DFT results

| compound | symmetry | functional | remark | maximum zone-center phonon frequency (no LO-TO splitting) [cm^-1] |
|---|---|---|---|---|
| GaAl6Sb3As4 | C2/m | r2SCAN | without LO-TO splitting | 278 |